| formula | symmetry | case | theory | magnetic moment [μB/atom] |
|---|---|---|---|---|
| BrCs2I5U | I4mm, no. 107 | - | rMS-RPBEl | 0.2 |
| monoclinic Li$_2$NiO$_3$ (010) surface | C2/m | 8.4 Å thin film | HSE06 | 0.2 |